First-principles data

We ran PBEsol on the point defect As_Sn in C₃GeSi₃Sn [Pm] (1/4 substitution) and found that its substitutional energy is 0.76 eV.

When Zn substituting for Hg in HgWO4 [C2/c] (1 in 4) is calculated with PBEsol, the substitutional energy is -1.74 eV.

When the point defect Ga_Si (9-fold site) in BaRh₆Si₄ [P6̄m2] (1/12 substitution) is calculated with PBEsol, the substitutional energy is 1.45 eV.

When the point defect Sb_As (8-fold site) in As₃Ca₆O₂ [Fmmm] (1/9 substitution) is calculated with HSE06 (remark: doubtful: it includes the strain energy of another functional's geometry), the substitutional energy is 0.72 eV.